the aqueous cleavage of the Si-N bond of Si(OH)2F-NHSiH3 (a cluster model of silicon nitride) by F⁻ with NH4⁺, 3 further explicit waters, etchant at 1 mol/L, its parts already together, associative path
functional: ωB97M-V/C-PCM//B3LYP-D4
remark: this method missed its lab check
Gibbs energy of the product complex relative to the separated reactants (25 °C): -24.3 kJ/mol

aqueous cleavage of the Ge-Ge bond of Ge(OGeH3)3-GeH3 (a cluster model of germanium under its native oxide) by F⁻, 1 M etchant, 3 more waters treated explicitly, associative channel
functional: PBE0-D3(BJ)/SMD//B3LYP-D4
remark: this method missed its lab check
Gibbs energy of the product complex relative to the separated reactants (25 °C): 37.8 kJ/mol

the aqueous cleavage of the W-O bond of WO2(OH)-OWO2OH (a cluster model of WO3) by H2SO4, 3 further explicit waters, etchant at 1 mol/L, its parts already together, a path on which the metal first binds the new group
functional: PBE0-D3(BJ)/SMD//B3LYP-D4
remark: this method missed its lab check; includes the metal's uptake of water; the metal may hold too few waters; forms with a further bridge, which can be much lower, were left out
Gibbs energy of the product complex relative to the separated reactants (25 °C): 5.6 kJ/mol

aqueous cleavage of the Si-P bond of SiH2(OH)-PH2 (a cluster model of phosphorus-doped silicon) by water (helped by NH3), 1 M etchant, 3 more waters treated explicitly, associative channel
functional: ωB97M-V/SMD//B3LYP-D4
remark: this method missed its lab check
Gibbs energy of the product complex relative to the separated reactants (25 °C): -56.0 kJ/mol

the aqueous oxidation of the Ge-Si bond of Ge(SiH3)3-SiH3 (a cluster model of SiGe) by H2O2 with NH3, 3 further explicit waters, etchant at 1 mol/L, its parts already together, multistep oxidation
functional: ωB97M-V/SMD//B3LYP-D4
remark: this method missed its lab check
Gibbs energy of the product complex relative to the separated reactants (25 °C): -369.5 kJ/mol

aqueous cleavage of the Si-N bond of Si(NH2)(OH)2-NH2 (a cluster model of silicon nitride) by the HO2⁻ anion with its O-O bond intact, 1 M etchant, 3 more waters treated explicitly, associative channel
functional: DLPNO-CCSD(T)/CBS//B3LYP-D4 plus ωB97M-V/SMD solvation
remark: this method missed its lab check
Gibbs energy of the product complex relative to the separated reactants (25 °C): -31.2 kJ/mol

Sn–N bond cleavage in SnF3-NHSn(OH)3 (a cluster model of an oxidized tin nitride surface) by HF2⁻ in aqueous solution, 3 additional explicit H₂O, etchant at 1 mol L⁻¹, path starting with binding of the new group at the metal center
functional: LC-ωPBE-D3(BJ)/SMD//B3LYP-D4
remark: this method missed its lab check; includes the metal's uptake of water; the metal may hold too few waters; forms with a further bridge, which can be much lower, were left out
Gibbs energy of the product complex relative to the separated reactants (25 °C): -245.2 kJ/mol

the aqueous cleavage of the Si-Si bond of SiH(OH)-SiH2 in the ring SiH(OH)(SiH2)5 (a cluster model of amorphous silicon) by OH⁻, 3 further explicit waters, etchant at 1 mol/L, associative path
functional: r2SCAN-D4/SMD//B3LYP-D4
remark: this method missed its lab check
Gibbs energy of the product complex relative to the separated reactants (25 °C): -95.2 kJ/mol

Sn-O bond breaking by HF2⁻(aq) in SnO2 modeled as a Sn(OH)2F-OSn(OH)3 cluster, 3 additional explicit H₂O, etchant at 1 mol L⁻¹, path starting with binding of the new group at the metal center
functional: r2SCAN-D4/SMD//B3LYP-D4
remark: this method missed its lab check; includes the metal's uptake of water; the metal may hold too few waters; forms with a further bridge, which can be much lower, were left out
Gibbs energy of the product complex relative to the separated reactants (25 °C): -168.5 kJ/mol

the aqueous cleavage of the Mo-N bond of MoO2(OH)-NHMoO2OH (a cluster model of the oxidised surface of a nitride of Mo) by H2O2 (keeping its O-O bond), 3 further explicit waters, etchant at 1 mol/L, a path on which the metal first binds the new group
functional: LC-ωPBE-D3(BJ)/SMD//B3LYP-D4
remark: this method missed its lab check; includes the metal's uptake of water; the metal may hold too few waters; forms with a further bridge, which can be much lower, were left out
Gibbs energy of the product complex relative to the separated reactants (25 °C): -96.7 kJ/mol

Si–O bond cleavage in Si(OH)2F-OSi(OH)3 (a cluster model of SiO2) by HF in aqueous solution, 1 M etchant, 2 more waters treated explicitly, associative channel
functional: ωB97M-V/C-PCM//B3LYP-D4
remark: this method missed its lab check
Gibbs energy of the product complex relative to the separated reactants (25 °C): 16.8 kJ/mol

reaction in which H2O2 in water oxidizes the gallium–phosphorus bond of the GaP model cluster Ga(OH)2(H2O)-PH2, no additional explicit water molecules, 1 M etchant, stepwise oxidation
functional: LC-ωPBE-D3(BJ)/SMD//B3LYP-D4
remark: this method missed its lab check; includes the metal's uptake of water; the metal may hold too few waters
Gibbs energy of the product complex relative to the separated reactants (25 °C): -358.8 kJ/mol

Y–O bond rupture upon HF2⁻ attack on the Y-silicate model compound Y(OH)2(H2O)-OSi(OH)3 in aqueous media, 3 additional explicit H₂O, etchant at 1 mol L⁻¹, path starting with binding of the new group at the metal center
functional: LC-ωPBE-D3(BJ)/SMD//B3LYP-D4
remark: this method missed its lab check; includes the metal's uptake of water; the metal may hold too few waters; forms with a further bridge, which can be much lower, were left out
Gibbs energy of the product complex relative to the separated reactants (25 °C): -84.4 kJ/mol

Si–Ge bond cleavage in SiH2(GeH3)-GeH3 (a cluster model of SiGe) by HF in aqueous solution, +1 explicit H2O, [etchant] = 1 M, associative route
functional: DLPNO-CCSD(T)/CBS//B3LYP-D4 plus ωB97M-V/SMD solvation
remark: this method missed its lab check; a structure keeps a stray imaginary mode
Gibbs energy of the product complex relative to the separated reactants (25 °C): -40.1 kJ/mol

Si-Ge bond oxidation by H2O2 + HCl in water (SiGe, cluster model SiH(OH)2-GeH3), 3 extra waters included explicitly, relative to the preassociated etchant at 1 M, multistep oxidation path
functional: ωB97M-V/C-PCM//B3LYP-D4
remark: this method missed its lab check
Gibbs energy of the product complex relative to the separated reactants (25 °C): -468.4 kJ/mol

Si–Si bond-breaking reaction between OH⁻ and SiF3-Si(SiH3)2GeH3, a cluster model for SiGe, in water, 1 M etchant, 3 more waters treated explicitly, associative channel
functional: ωB97M-V/SMD//B3LYP-D4
remark: this method missed its lab check
Gibbs energy of the product complex relative to the separated reactants (25 °C): -165.1 kJ/mol

Ge-Si bond oxidation by H2O2 + HCl in water (SiGe, cluster model Ge(OH)3-SiH3), 3 extra waters included explicitly, relative to the preassociated etchant at 1 M, multistep oxidation path
functional: ωB97M-V/C-PCM//B3LYP-D4
remark: this method missed its lab check
Gibbs energy of the product complex relative to the separated reactants (25 °C): -442.9 kJ/mol

Ga-O bond breaking by HF2⁻(aq) in Ga2O3 modeled as a Ga(OH)2(H2O)-OGa(OH)2(H2O) cluster, 3 additional explicit H₂O, etchant at 1 mol L⁻¹, path starting with binding of the new group at the metal center
functional: r2SCAN-D4/SMD//B3LYP-D4
remark: this method missed its lab check; includes the metal's uptake of water; the metal may hold too few waters; forms with a further bridge, which can be much lower, were left out
Gibbs energy of the product complex relative to the separated reactants (25 °C): -34.9 kJ/mol

NH2O⁻-induced Si–Si cleavage of SiH2(OH)-SiH3 in water (cluster model for Si), 1 M etchant, 3 more waters treated explicitly, associative channel
functional: ωB97M-V/SMD//B3LYP-D4
remark: this method missed its lab check
Gibbs energy of the product complex relative to the separated reactants (25 °C): -110.6 kJ/mol

cleavage of the Sn–O bond between Sn(OH)3 and OIn(OH)2(H2O) by HF2⁻ in aqueous solution (cluster model, In/Ga/Zn/Sn oxide such as IGZO or ITO), 3 additional explicit H₂O, etchant at 1 mol L⁻¹, path starting with binding of the new group at the metal center
functional: ωB97M-V/C-PCM//B3LYP-D4
remark: this method missed its lab check; includes the metal's uptake of water; the metal may hold too few waters; forms with a further bridge, which can be much lower, were left out
Gibbs energy of the product complex relative to the separated reactants (25 °C): -140.1 kJ/mol

the aqueous cleavage of the Si-O bond of Si(OSiH3)3-OH (a cluster model of SiO2) by water (helped by NH3), 3 further explicit waters, etchant at 1 mol/L, associative path
functional: LC-ωPBE-D3(BJ)/SMD//B3LYP-D4
remark: this method missed its lab check
Gibbs energy of the product complex relative to the separated reactants (25 °C): 12.0 kJ/mol